1. monoclinic KLaTi2O6 (C2/m, #12): DD-r²SCANH computed widest gap near the Fermi level 6.574 eV, computed gap between filled and empty levels 6.574 eV
2. tetragonal VRuNiGa (I-4m2, #119), Fe incorporated on the Ni sublattice (Fe_Ni), 1/8 substitution: r²SCAN substitution energy 0.40 eV
3. orthorhombic BaSr2FeO5 (Immm, #71): r²SCAN volume 14.8 Å³/atom
4. tetragonal Nb5S4 (I4/m, #87), (101) face, 6.2 Å thick film: HSE06 (remark: doubtful: it includes the strain energy of another functional's geometry) surface energy 1.50 J/m2
5. hexagonal MnNiSn (P63/mmc, #194), (11-20) face, 4.3 Å thick film: PBEsol net moment 1.27 μB/atom
6. Na3LaCl6 (R-3), (11-20) surface, 10.5 Å film: HSE06 computed band gap 5.72 eV
7. tetragonal ScRu4Sn3 (I4/mmm, #139): HSE06 computed band gap 0.00 eV
8. Co5NiGa6, (010) film, about 12 Å thick ({110} on the underlying cubic axes), with Fe for the outermost Co: mBEEF density of states within about 0.2 eV of the Fermi level 0.416 states/eV per atom, spin polarisation near the Fermi level 1.47 %, largest spin moment on one atom 2.504 μB